Crystal & Symmetry & System & Method & Result \\
\hline
Fe1 Lu1 N1 O1 & P4/mmm, #123 & FM configuration & r2SCAN & net magnetic moment 1.00 μB per atom \\
Ba6MgHg & I4/mmm & - & PET-OMat-S (machine-learned potential) & elastic constant C44 8.00 GPa; Poisson's ratio (Hill average) 0.228; longitudinal speed of sound in a polycrystal 2.196 km/s; transverse speed of sound in a polycrystal 1.304 km/s; elastic Debye temperature 115.1 K \\